First-principles data

We ran r²SCAN+rVV10 on the (100) face of BiRhCa in Pnma, No. 62 and found that its E_surf is 1.0 J/m^2. We ran r²SCAN on the (010) face of InRhMg₃ in Cmcm, No. 63 and found that its E_surf is 1.0 J/m^2. We ran r²SCAN on the (221) surface of Zr3Ga2 in P4/mbm and found that its E_surf is 1.9 J/m^2. We ran r²SCAN on the (311̄) face of Co₃Ca₂O₈ in C2/m, No. 12 and found that its E_surf is 1.0 J/m^2. We ran r²SCAN on the (001) surface of Ti2Ta4Nb5 in P-1 and found that its E_surf is 2.4 J/m^2. We ran r²SCAN on the (001) surface of BaZn11 in I41/amd and found that its E_surf is 1.0 J/m^2. When the (001) face of Ni₂Co₁₃ in P1̄, No. 2 is calculated with r²SCAN, the E_surf is 2.4 J/m^2. We ran r²SCAN+rVV10 on the (103) face of Dy₃Sb₂Se in Immm, No. 71 and found that its E_surf is 0.7 J/m^2.